DFT results

Calculations on Na₂Al(OH)₄Cl (P4/nmm, No. 129) with r2SCAN yield a √⟨u_c²⟩ of Na at 298 K of 0.132 Å, an rms vibrational amplitude of sodium in a direction perpendicular to c at 298 K of 0.139 Å, a √⟨u_c²⟩ of Al at 298 K of 0.100 Å, an rms vibrational amplitude of aluminum in a direction perpendicular to c at 298 K of 0.104 Å, a √⟨u_c²⟩ of O at 298 K of 0.121 Å and an rms vibrational amplitude of oxygen in a direction perpendicular to c at 298 K of 0.125 Å.